First-principles data

## unsupported (001) nanosheet comprising 6 cationic layers of orthorhombic Pca21-HfO₂, polar c axis, 1×2 supercell, 2 OH⁻ adsorbed on the positive surface and as many H⁺ on the negative, 2 In substituting for Hf and 1 O vacancy, all per 52 Å² cell, dopants in the central layers
LDA on r2SCAN+rVV10 geometries results
remark: not checked against measurements
solution energy (taking up bixbyite In2O3 and giving off monoclinic HfO2): 0.176 eV per In